Q: What does DFT-HSE06 give for RbMgCrI6 (P312)?
A: The calculated electronic band gap is 2.21 eV.

Task: estimate the DFT-PBEsol result for Cl₁₀CsLiSn₄ (I422, tetragonal).
Answer: atomic volume 26.6 Å3/atom